Relaxed structures from a DFT study of interstitial Li at the P core of the Lomer edge dislocation in GaP (F-43m)

They can include metastable forms and reference structures, such as a clean host or a free molecule. Learned potentials proposed many of the starting structures, and made any amorphous part.

The defect in the dipole's cell (Ga280LiP280, net moment 1 μB), relaxed in r2SCAN:
561
Lattice="19.1433 -19.3605 -1.9294 19.1434 19.3605 1.9258 0 0 15.4207" pbc="T T T"
Ga 19.17 -17.301 -0.003
P 17.373 -15.86 -0.003
P 21.187 -15.921 -0.003
Ga 19.664 -11.771 -0.003
Ga 23.498 -11.811 -0.003
Ga 15.913 -11.673 -0.002
Ga 12.15 -11.511 -0.002
P 25.497 -10.467 -0.004
P 21.601 -10.389 -0.003
P 10.212 -10.256 -0.002
P 14.081 -10.263 -0.002
P 17.826 -10.338 -0.003
Ga 8.299 -6.415 -0.002
Ga 12.123 -6.418 -0.003
Ga 15.877 -6.314 -0.003
Ga 19.602 -6.225 -0.003
Ga 23.468 -6.215 -0.004
Ga 27.397 -6.143 -0.004
Ga 31.326 -6.141 -0.004
P 10.212 -5.161 -0.002
P 6.463 -5.025 -0.002
P 13.96 -5.029 -0.005
P 17.663 -4.842 -0.004
P 21.481 -4.834 -0.006
P 25.372 -4.78 -0.004
P 33.345 -4.774 -0.004
P 29.362 -4.683 -0.005
Ga 8.997 -1.192 -0.002
Ga 11.418 -1.192 -0.002
Ga 5.323 -0.793 -0.001
Ga 15.084 -0.792 -0.007
Ga 1.468 -0.714 -0.001
Ga 18.95 -0.718 -0.009
Ga 22.867 -0.681 -0.012
Ga 35.868 -0.668 -0.004
Ga 26.795 -0.587 -0.005
Ga 31.927 -0.581 -0.004
Ga 20.465 2.057 1.85
P 18.789 -18.647 1.925
Ga 21.399 -14.555 1.925
Ga 17.592 -14.504 1.925
P 23.41 -13.206 1.924
P 19.551 -13.136 1.925
P 15.84 -12.996 1.925
Ga 10.212 -8.967 1.926
Ga 14.073 -8.971 1.925
Ga 17.83 -9 1.925
Ga 21.609 -9 1.925
Ga 25.494 -9.036 1.924
P 8.278 -7.704 1.926
P 12.147 -7.706 1.925
P 15.953 -7.628 1.925
P 19.697 -7.593 1.924
P 23.542 -7.618 1.924
P 27.423 -7.579 1.924
Ga 10.21 -3.883 1.925
Ga 6.578 -3.718 1.926
Ga 13.836 -3.725 1.921
Ga 17.469 -3.491 1.926
Ga 21.306 -3.467 1.922
Ga 25.256 -3.383 1.924
Ga 33.476 -3.372 1.924
Ga 29.365 -3.245 1.923
P 8.454 -2.432 1.924
P 11.967 -2.429 1.926
P 4.92 -2.131 1.926
P 15.496 -2.133 1.919
P 19.297 -2.076 1.913
P 23.162 -2.045 1.918
P 35.557 -2.033 1.923
P 27.173 -1.933 1.923
P 31.551 -1.929 1.924
Ga 7.854 1.826 1.926
Ga 12.541 1.83 1.919
Ga 3.886 2.011 1.927
Ga 16.495 2.015 1.897
Ga 24.183 2.121 1.919
Ga 34.538 2.121 1.924
Ga 27.708 2.564 1.925
Ga 31.006 2.564 1.923
P 10.209 2.98 1.925
P 5.992 3.327 1.926
P 14.414 3.333 1.923
P 18.373 3.46 1.896
P 22.214 3.524 1.918
P 25.767 3.771 1.924
P 32.947 3.768 1.924
P 29.356 4.114 1.924
Ga 8.274 7.408 1.926
Ga 12.149 7.413 1.925
Ga 16.066 7.566 1.921
Ga 19.9 7.609 1.921
Ga 23.655 7.694 1.924
Ga 27.418 7.851 1.924
P 10.212 8.873 1.926
P 14.068 8.9 1.925
P 17.963 8.982 1.925
P 21.743 9.03 1.924
P 25.487 9.1 1.925
Ga 19.966 13.143 1.925
Ga 23.689 13.052 1.924
Ga 16.107 13.156 1.925
P 18.09 14.534 1.925
P 21.903 14.52 1.925
Ga 19.17 -17.301 3.853
P 17.373 -15.86 3.853
P 21.186 -15.921 3.852
Ga 19.664 -11.771 3.853
Ga 23.498 -11.811 3.852
Ga 15.913 -11.673 3.853
Ga 12.15 -11.511 3.853
P 25.497 -10.467 3.852
P 21.601 -10.389 3.852
P 10.212 -10.256 3.853
P 14.081 -10.263 3.853
P 17.826 -10.338 3.853
Ga 8.299 -6.415 3.854
Ga 12.123 -6.417 3.853
Ga 15.876 -6.315 3.853
Ga 19.603 -6.227 3.852
Ga 23.469 -6.216 3.852
Ga 27.398 -6.143 3.852
Ga 31.326 -6.14 3.852
P 10.212 -5.161 3.853
P 6.464 -5.025 3.854
P 13.96 -5.026 3.853
P 17.665 -4.844 3.853
P 21.482 -4.835 3.852
P 25.373 -4.781 3.852
P 33.345 -4.774 3.851
P 29.362 -4.681 3.852
Ga 8.99 -1.196 3.853
Ga 11.409 -1.197 3.854
Ga 5.322 -0.794 3.854
Ga 15.021 -0.838 3.853
Ga 18.969 -0.769 3.852
Ga 1.468 -0.714 3.854
Ga 22.894 -0.7 3.853
Ga 35.868 -0.668 3.851
Ga 26.797 -0.59 3.852
Ga 31.928 -0.582 3.852
P 7.426 0.511 3.854
P 12.973 0.517 3.853
P 16.837 0.627 3.852
P 3.521 0.665 3.855
P 20.778 0.722 3.853
P 24.664 0.803 3.852
P 34.052 0.793 3.851
P 28.238 1.287 3.852
P 30.475 1.287 3.851
Li 18.67 2.085 3.853
Ga 10.209 4.446 3.853
Ga 6.154 4.71 3.854
Ga 14.256 4.715 3.853
Ga 18.153 4.868 3.853
Ga 21.971 4.869 3.852
Ga 25.665 5.09 3.852
Ga 33.046 5.088 3.851
Ga 29.355 5.359 3.852
P 8.252 5.962 3.854
P 12.168 5.967 3.853
P 16.139 6.169 3.853
P 20.019 6.244 3.852
P 23.726 6.369 3.852
P 27.423 6.57 3.852
P 31.287 6.568 3.852
Ga 10.215 10.319 3.854
Ga 14.078 10.332 3.854
Ga 17.959 10.373 3.853
Ga 21.737 10.37 3.853
Ga 25.495 10.393 3.852
P 23.616 11.737 3.852
P 12.149 11.784 3.854
P 16.027 11.75 3.853
P 19.87 11.773 3.853
Ga 18.271 15.911 3.853
Ga 22.093 15.878 3.853
P 20.274 17.296 3.853
P 18.789 -18.647 5.78
Ga 21.399 -14.555 5.78
Ga 17.592 -14.504 5.78
P 23.409 -13.206 5.78
P 19.551 -13.136 5.78
P 15.84 -12.996 5.781
Ga 10.212 -8.967 5.781
Ga 14.073 -8.971 5.781
Ga 17.83 -9 5.78
Ga 21.608 -9 5.78
Ga 25.494 -9.036 5.779
P 8.279 -7.704 5.781
P 12.147 -7.706 5.781
P 15.953 -7.628 5.781
P 19.697 -7.593 5.781
P 23.542 -7.618 5.78
P 27.423 -7.579 5.78
Ga 10.21 -3.883 5.781
Ga 6.578 -3.718 5.782
Ga 13.836 -3.725 5.785
Ga 17.469 -3.491 5.779
Ga 21.306 -3.467 5.782
Ga 25.256 -3.383 5.781
Ga 33.476 -3.372 5.779
Ga 29.365 -3.245 5.781
P 8.454 -2.432 5.782
P 11.967 -2.43 5.782
P 4.92 -2.13 5.782
P 15.496 -2.133 5.786
P 19.297 -2.076 5.792
P 23.162 -2.045 5.788
P 35.557 -2.033 5.778
P 27.172 -1.932 5.781
P 31.551 -1.929 5.779
Ga 7.854 1.825 5.782
Ga 12.541 1.83 5.787
Ga 3.886 2.011 5.782
Ga 16.495 2.015 5.808
Ga 24.182 2.121 5.785
Ga 34.538 2.121 5.779
Ga 27.707 2.563 5.781
Ga 31.006 2.564 5.779
P 10.209 2.98 5.782
P 5.992 3.327 5.782
P 14.414 3.333 5.784
P 18.373 3.46 5.811
P 22.214 3.525 5.787
P 25.767 3.771 5.781
P 32.947 3.768 5.779
P 29.355 4.114 5.779
Ga 8.274 7.408 5.782
Ga 12.149 7.413 5.782
Ga 16.066 7.566 5.786
Ga 19.9 7.609 5.784
Ga 23.655 7.694 5.781
Ga 27.418 7.851 5.78
P 10.212 8.873 5.781
P 14.068 8.9 5.782
P 17.963 8.982 5.781
P 21.743 9.03 5.781
P 25.487 9.1 5.78
Ga 19.966 13.143 5.781
Ga 23.689 13.052 5.78
Ga 16.107 13.156 5.781
P 18.09 14.534 5.781
P 21.903 14.52 5.78
Ga 20.466 2.058 5.856
Ga 19.169 -17.301 7.708
P 17.373 -15.86 7.708
P 21.186 -15.921 7.707
Ga 19.664 -11.771 7.708
Ga 23.497 -11.811 7.707
Ga 15.913 -11.673 7.708
Ga 12.15 -11.511 7.709
P 25.497 -10.467 7.707
P 21.601 -10.389 7.708
P 10.212 -10.256 7.709
P 14.082 -10.263 7.708
P 17.826 -10.338 7.708
Ga 8.3 -6.415 7.709
Ga 12.123 -6.418 7.709
Ga 15.877 -6.314 7.709
Ga 19.602 -6.225 7.708
Ga 23.468 -6.215 7.708
Ga 27.397 -6.143 7.708
Ga 31.325 -6.14 7.707
P 10.213 -5.161 7.709
P 6.463 -5.025 7.71
P 13.96 -5.029 7.712
P 17.663 -4.842 7.709
P 21.481 -4.834 7.71
P 25.372 -4.78 7.709
P 33.345 -4.774 7.706
P 29.362 -4.683 7.708
Ga 8.997 -1.192 7.709
Ga 11.418 -1.193 7.71
Ga 5.323 -0.793 7.71
Ga 15.084 -0.792 7.713
Ga 1.468 -0.714 7.71
Ga 18.95 -0.718 7.714
Ga 22.867 -0.681 7.717
Ga 35.868 -0.668 7.706
Ga 26.795 -0.587 7.709
Ga 31.927 -0.581 7.707
P 7.427 0.511 7.71
P 12.988 0.514 7.711
P 3.521 0.665 7.71
P 16.896 0.663 7.715
P 20.789 0.691 7.74
P 24.665 0.796 7.71
P 34.051 0.793 7.706
P 28.237 1.288 7.709
P 30.475 1.288 7.707
Ga 10.208 4.447 7.711
Ga 6.154 4.71 7.709
Ga 14.258 4.716 7.716
Ga 21.977 4.873 7.72
Ga 25.665 5.091 7.709
Ga 33.046 5.088 7.707
Ga 29.355 5.359 7.707
P 8.251 5.963 7.709
P 12.168 5.967 7.71
P 16.144 6.164 7.712
P 20.016 6.238 7.709
P 23.73 6.374 7.71
P 27.424 6.57 7.707
P 31.287 6.568 7.707
Ga 10.215 10.319 7.709
Ga 14.078 10.332 7.71
Ga 17.959 10.372 7.71
Ga 21.738 10.37 7.709
Ga 25.495 10.393 7.707
P 23.616 11.737 7.708
P 12.149 11.784 7.709
P 16.027 11.75 7.709
P 19.87 11.773 7.708
Ga 18.271 15.911 7.708
Ga 22.093 15.878 7.708
P 20.274 17.296 7.708
Ga 18.156 4.845 7.754
P 18.788 -18.647 9.635
Ga 21.399 -14.555 9.635
Ga 17.592 -14.504 9.635
P 23.409 -13.206 9.635
P 19.55 -13.136 9.635
P 15.84 -12.996 9.636
Ga 10.212 -8.967 9.637
Ga 14.073 -8.971 9.636
Ga 17.83 -8.999 9.636
Ga 21.608 -9 9.635
Ga 25.493 -9.036 9.635
P 8.279 -7.703 9.637
P 12.147 -7.707 9.637
P 15.953 -7.628 9.636
P 19.697 -7.592 9.636
P 23.541 -7.618 9.635
P 27.423 -7.579 9.635
Ga 10.211 -3.882 9.637
Ga 6.579 -3.716 9.637
Ga 13.841 -3.718 9.637
Ga 17.471 -3.485 9.637
Ga 21.301 -3.456 9.636
Ga 25.251 -3.38 9.637
Ga 33.475 -3.372 9.634
Ga 29.363 -3.243 9.635
P 8.455 -2.43 9.637
P 11.968 -2.429 9.637
P 4.92 -2.13 9.637
P 15.501 -2.129 9.637
P 19.292 -2.068 9.638
P 23.163 -2.043 9.641
P 35.557 -2.033 9.634
P 27.171 -1.932 9.636
P 31.55 -1.929 9.634
Ga 7.857 1.827 9.637
Ga 12.549 1.832 9.639
Ga 3.886 2.011 9.637
Ga 16.523 2.016 9.641
Ga 20.4 2.066 9.649
Ga 24.171 2.123 9.637
Ga 34.537 2.121 9.634
Ga 27.704 2.565 9.636
Ga 31.004 2.565 9.634
P 10.21 2.98 9.637
P 5.992 3.327 9.637
P 14.423 3.328 9.638
P 18.374 3.437 9.642
P 22.192 3.508 9.638
P 25.761 3.769 9.635
P 32.946 3.767 9.634
P 29.353 4.114 9.635
Ga 8.273 7.409 9.637
Ga 12.149 7.413 9.638
Ga 16.065 7.562 9.642
Ga 19.9 7.605 9.64
Ga 23.656 7.697 9.638
Ga 27.418 7.851 9.635
P 10.211 8.874 9.637
P 14.069 8.899 9.637
P 17.963 8.98 9.636
P 21.742 9.029 9.636
P 25.488 9.102 9.636
Ga 19.966 13.143 9.636
Ga 23.689 13.052 9.635
Ga 16.106 13.156 9.636
P 18.09 14.535 9.636
P 21.903 14.52 9.636
Ga 19.169 -17.301 11.563
P 17.373 -15.86 11.563
P 21.186 -15.921 11.562
Ga 19.664 -11.771 11.563
Ga 23.497 -11.811 11.562
Ga 15.913 -11.673 11.563
Ga 12.15 -11.511 11.564
P 25.497 -10.467 11.562
P 21.601 -10.388 11.563
P 10.212 -10.257 11.564
P 14.082 -10.263 11.563
P 17.826 -10.338 11.563
Ga 8.3 -6.414 11.565
Ga 12.124 -6.416 11.564
Ga 15.877 -6.313 11.563
Ga 19.602 -6.224 11.563
Ga 23.466 -6.213 11.562
Ga 27.396 -6.142 11.563
Ga 31.325 -6.139 11.562
P 10.213 -5.161 11.564
P 6.464 -5.024 11.564
P 13.961 -5.026 11.564
P 17.664 -4.842 11.563
P 21.48 -4.831 11.563
P 25.372 -4.781 11.563
P 33.345 -4.774 11.562
P 29.361 -4.681 11.563
Ga 8.998 -1.191 11.564
Ga 11.419 -1.191 11.565
Ga 5.324 -0.793 11.565
Ga 15.09 -0.791 11.564
Ga 1.468 -0.713 11.565
Ga 18.952 -0.714 11.563
Ga 22.852 -0.672 11.563
Ga 35.868 -0.668 11.561
Ga 26.79 -0.586 11.562
Ga 31.926 -0.581 11.562
P 7.427 0.511 11.564
P 12.99 0.514 11.564
P 3.521 0.665 11.565
P 16.898 0.665 11.563
P 20.779 0.71 11.563
P 24.661 0.796 11.563
P 34.051 0.793 11.562
P 28.236 1.288 11.563
P 30.473 1.287 11.561
Ga 10.209 4.447 11.564
Ga 6.154 4.71 11.564
Ga 14.262 4.716 11.564
Ga 18.162 4.817 11.564
Ga 21.972 4.868 11.563
Ga 25.664 5.09 11.563
Ga 33.046 5.088 11.562
Ga 29.355 5.359 11.562
P 8.251 5.962 11.564
P 12.169 5.966 11.564
P 16.152 6.158 11.564
P 20.011 6.232 11.563
P 23.727 6.369 11.563
P 27.423 6.569 11.562
P 31.287 6.568 11.562
Ga 10.214 10.319 11.564
Ga 14.077 10.332 11.564
Ga 17.959 10.372 11.563
Ga 21.737 10.37 11.563
Ga 25.496 10.395 11.563
P 23.616 11.737 11.563
P 12.148 11.784 11.565
P 16.027 11.75 11.564
P 19.87 11.773 11.563
Ga 18.271 15.911 11.564
Ga 22.093 15.878 11.563
P 20.275 17.296 11.563
P 18.789 -18.647 13.49
Ga 21.399 -14.555 13.49
Ga 17.592 -14.504 13.491
P 23.409 -13.206 13.49
P 19.551 -13.136 13.49
P 15.84 -12.996 13.491
Ga 10.212 -8.967 13.491
Ga 14.073 -8.971 13.491
Ga 17.83 -8.999 13.49
Ga 21.608 -9 13.49
Ga 25.493 -9.036 13.489
P 8.278 -7.705 13.492
P 12.146 -7.707 13.49
P 15.953 -7.628 13.49
P 19.697 -7.592 13.49
P 23.541 -7.618 13.489
P 27.423 -7.579 13.49
Ga 10.211 -3.882 13.491
Ga 6.579 -3.716 13.492
Ga 13.841 -3.718 13.49
Ga 17.471 -3.485 13.49
Ga 21.301 -3.456 13.489
Ga 25.251 -3.38 13.489
Ga 33.475 -3.372 13.489
Ga 29.363 -3.243 13.49
P 8.455 -2.43 13.491
P 11.968 -2.429 13.492
P 4.92 -2.13 13.492
P 15.501 -2.129 13.49
P 19.292 -2.068 13.488
P 23.163 -2.043 13.486
P 35.557 -2.033 13.489
P 27.171 -1.932 13.489
P 31.55 -1.929 13.489
Ga 7.857 1.827 13.491
Ga 12.55 1.831 13.489
Ga 3.886 2.011 13.492
Ga 16.523 2.016 13.485
Ga 20.4 2.066 13.478
Ga 24.171 2.123 13.488
Ga 34.537 2.121 13.489
Ga 27.704 2.564 13.49
Ga 31.004 2.565 13.488
P 10.21 2.98 13.491
P 5.992 3.327 13.492
P 14.423 3.328 13.489
P 18.374 3.437 13.486
P 22.192 3.508 13.488
P 25.761 3.769 13.49
P 32.946 3.768 13.489
P 29.353 4.113 13.49
Ga 8.273 7.408 13.491
Ga 12.149 7.413 13.49
Ga 16.066 7.562 13.486
Ga 19.9 7.604 13.486
Ga 23.656 7.696 13.488
Ga 27.418 7.851 13.49
P 10.212 8.873 13.491
P 14.069 8.899 13.491
P 17.963 8.98 13.49
P 21.742 9.028 13.49
P 25.488 9.102 13.489
Ga 19.966 13.143 13.491
Ga 23.69 13.052 13.49
Ga 16.106 13.156 13.491
P 18.09 14.535 13.491
P 21.903 14.52 13.491
P 7.427 0.511 15.419
P 12.988 0.514 15.417
P 3.521 0.665 15.42
P 16.896 0.663 15.41
P 20.789 0.691 15.387
P 24.665 0.795 15.414
P 34.051 0.793 15.417
P 28.237 1.288 15.418
P 30.475 1.288 15.416
Ga 10.209 4.447 15.417
Ga 6.154 4.71 15.419
Ga 14.258 4.716 15.411
Ga 18.157 4.844 15.374
Ga 21.977 4.873 15.405
Ga 25.665 5.09 15.416
Ga 33.047 5.088 15.417
Ga 29.355 5.359 15.417
P 8.251 5.962 15.419
P 12.168 5.967 15.418
P 16.145 6.164 15.417
P 20.016 6.238 15.417
P 23.73 6.373 15.415
P 27.424 6.569 15.417
P 31.287 6.568 15.417
Ga 10.215 10.319 15.419
Ga 14.078 10.332 15.418
Ga 17.959 10.372 15.416
Ga 21.738 10.37 15.416
Ga 25.495 10.393 15.418
P 23.616 11.737 15.417
P 12.149 11.783 15.419
P 16.027 11.75 15.418
P 19.87 11.773 15.418
Ga 18.271 15.911 15.419
Ga 22.093 15.878 15.418
P 20.275 17.296 15.418
